Within HSE06, an N atom (bonded to 4 Ga at 1.93 to 1.97 Å; 3.9 Å from the defect's centre; 1.4 Å into the GaN from the interface at the Ga face (0001) of GaN) at an O vacancy with added 2 F (charge 0; 0.9 Å into the amorphous SiO2 from the interface at the Ga face (0001) of GaN) in a stack of SiO2 on the polar planes of GaN (remark: one small model of the interface) is found to have a q_IAO(N) in the ground state of -0.86 e.
Within HSE06, an added N atom (bonded to 3 Si at 1.77 to 1.78 Å; 0.9 Å into the 4H-SiC from the interface at the C face (000-1) of 4H-SiC) at a C dangling bond (backed by three Si) with N in place of the C (charge 0; 0.9 Å into the 4H-SiC from the interface at the C face (000-1) of 4H-SiC) in a stack of SiO2 on polar 4H-SiC surfaces (remark: one small model of the interface) is found to have a q_IAO(N) in the ground state of -1.04 e.
Within HSE06, an N atom (bonded to 2 Si at 1.80 Å and 1 Ga at 1.96 Å; 0.0 Å from the defect's centre; 1.1 Å into the amorphous Si3N4 from the interface at the Ga face (0001) of GaN) at an N dangling bond (backed by two Si and one Ga) (charge 0; spin moment 1 μB; 1.1 Å into the amorphous Si3N4 from the interface at the Ga face (0001) of GaN) in a stack of Si3N4 on the polar planes of GaN (remark: one small model of the interface) is found to have a q_IAO(N) in the ground state of -0.76 e.
An N atom (bonded to 2 Al at 1.84 to 1.96 Å and 2 Ga at 1.90 to 1.91 Å; 4.6 Å from the defect's centre; 1.3 Å into the Al0.25Ga0.75N from the interface at the N face (000-1) of Al0.25Ga0.75N) at an N vacancy (charge +2; spin moment 1 μB; 5.8 Å into the Al0.25Ga0.75N from the interface at the N face (000-1) of Al0.25Ga0.75N) in a stack of Si3N4 on the polar planes of Al0.25Ga0.75N was studied in HSE06 (remark: one small model of the interface), where its q_IAO(N) in the ground state equals -1.01 e.